formula; symmetry; functional; result
SnAg3Ca3; C2/m; r2SCAN; "average QTAIM atomic volume of Ca 16.2 Å3; average QTAIM atomic volume of Ag 34.5 Å3; average QTAIM atomic volume of Sn 33.4 Å3"
CoSrTeO6; C2; r2SCAN+U; "average QTAIM atomic volume of Sr 17.6 Å3; average QTAIM atomic volume of Co 6.7 Å3; average QTAIM atomic volume of Te 8.6 Å3; average QTAIM atomic volume of O 14.4 Å3"
TiNaF5; C2/c; r2SCAN; "average QTAIM atomic volume of Na 8.5 Å3; average QTAIM atomic volume of Ti 6.5 Å3; average QTAIM atomic volume of F 16.8 Å3"
zincospiroffite (Zn2Te3O8); -; r2SCAN; "average QTAIM atomic volume of Zn 9.4 Å3; average QTAIM atomic volume of Te 19.9 Å3; average QTAIM atomic volume of O 14.2 Å3"
PdCuF4; Pnc2; r2SCAN+U; "average QTAIM atomic volume of Cu 8.8 Å3; average QTAIM atomic volume of Pd 14.9 Å3; average QTAIM atomic volume of F 12.8 Å3"
Mn2Fe; I4/mmm; r2SCAN; "average QTAIM atomic volume of Mn 13.5 Å3; average QTAIM atomic volume of Fe 13.9 Å3"
C24H32I6N4Pb; P-1; r2SCAN+rVV10; "average QTAIM atomic volume of N 11.5 Å3; average QTAIM atomic volume of H 5.3 Å3; average QTAIM atomic volume of Pb 26.2 Å3; average QTAIM atomic volume of C 10.8 Å3; average QTAIM atomic volume of I 50.0 Å3"
MnAg2NaBr6; R3; r2SCAN+U+rVV10; "average QTAIM atomic volume of Na 9.5 Å3; average QTAIM atomic volume of Ag 18.4 Å3; average QTAIM atomic volume of Mn 12.4 Å3; average QTAIM atomic volume of Br 34.2 Å3"
Ta2Mg2O7; P-1; r2SCAN; "average QTAIM atomic volume of Mg 5.2 Å3; average QTAIM atomic volume of Ta 9.2 Å3; average QTAIM atomic volume of O 15.6 Å3"
PdCo2La4; I-42d; r2SCAN; "average QTAIM atomic volume of La 24.5 Å3; average QTAIM atomic volume of Co 24.4 Å3; average QTAIM atomic volume of Pd 28.7 Å3"
Bi2AgSe3F; P2_1/m; r2SCAN; "average QTAIM atomic volume of Ag 19.6 Å3; average QTAIM atomic volume of Bi 22.9 Å3; average QTAIM atomic volume of Se 31.0 Å3; average QTAIM atomic volume of F 14.7 Å3"
La3As2O; Pnma; r2SCAN+rVV10; "average QTAIM atomic volume of La 23.0 Å3; average QTAIM atomic volume of As 36.1 Å3; average QTAIM atomic volume of O 13.8 Å3"
MgCrO4·11H2O; P-1; r2SCAN+rVV10; "average QTAIM atomic volume of Mg 4.6 Å3; average QTAIM atomic volume of Cr 7.4 Å3; average QTAIM atomic volume of O 19.1 Å3; average QTAIM atomic volume of H 1.8 Å3"
Ag2Mg10Ca; Fmmm; r2SCAN; "average QTAIM atomic volume of Ca 17.1 Å3; average QTAIM atomic volume of Mg 14.9 Å3; average QTAIM atomic volume of Ag 44.4 Å3"
Hg3GaAsSCl4; P63mc; r2SCAN+rVV10; "average QTAIM atomic volume of Hg 27.8 Å3; average QTAIM atomic volume of Ga 10.6 Å3; average QTAIM atomic volume of As 26.3 Å3; average QTAIM atomic volume of S 25.9 Å3; average QTAIM atomic volume of Cl 30.7 Å3"
TlInAl2Cl8; R-3; r2SCAN+rVV10; "average QTAIM atomic volume of Tl 32.2 Å3; average QTAIM atomic volume of In 32.3 Å3; average QTAIM atomic volume of Al 4.5 Å3; average QTAIM atomic volume of Cl 33.1 Å3"
spinel Ni2GeO4; -; r2SCAN+U; "average QTAIM atomic volume of Ni 8.3 Å3; average QTAIM atomic volume of Ge 7.9 Å3; average QTAIM atomic volume of O 11.4 Å3"
Ce2I3Br2; C2/m; r2SCAN+U; "average QTAIM atomic volume of Ce 23.2 Å3; average QTAIM atomic volume of I 47.2 Å3; average QTAIM atomic volume of Br 36.7 Å3"
PdBF5; P4/n; r2SCAN; "average QTAIM atomic volume of Pd 15.0 Å3; average QTAIM atomic volume of B 1.0 Å3; average QTAIM atomic volume of F 14.3 Å3"
Ni4Hf2ScGe4; Immm; r2SCAN; "average QTAIM atomic volume of Sc 11.2 Å3; average QTAIM atomic volume of Hf 13.4 Å3; average QTAIM atomic volume of Ni 13.1 Å3; average QTAIM atomic volume of Ge 18.0 Å3"
CuLaCaGe; F-43m; r2SCAN; "average QTAIM atomic volume of Ca 14.4 Å3; average QTAIM atomic volume of La 23.9 Å3; average QTAIM atomic volume of Cu 25.3 Å3; average QTAIM atomic volume of Ge 33.3 Å3"
NbCs2Cl5F; I4mm; r2SCAN+rVV10; "average QTAIM atomic volume of Cs 36.5 Å3; average QTAIM atomic volume of Nb 11.7 Å3; average QTAIM atomic volume of Cl 31.2 Å3; average QTAIM atomic volume of F 18.7 Å3"
ZrCoIn5; P4/mmm; r2SCAN; "average QTAIM atomic volume of Zr 17.3 Å3; average QTAIM atomic volume of Co 15.1 Å3; average QTAIM atomic volume of In 22.6 Å3"
C9H12N4O3; P-1; r2SCAN+rVV10; "average QTAIM atomic volume of C 8.5 Å3; average QTAIM atomic volume of H 4.4 Å3; average QTAIM atomic volume of O 18.3 Å3; average QTAIM atomic volume of N 14.4 Å3"